Simulation summary

(110) surface of α-PbO2-type (Pbcn) GeO2, with water at a chemical potential of -1.5 eV from a free molecule's energy at 0 K, lowest termination found by r2SCAN+rVV10 (remark: not checked against measurements) => areal density of H2O 6.1 H2O per nm²
(100) surface of rock salt (Fm-3m) GaN, with water at a chemical potential of -1.0 eV from a free molecule's energy at 0 K, lowest termination found by r2SCAN+rVV10 (remark: not checked against measurements) => areal density of H2O 5.6 H2O per nm²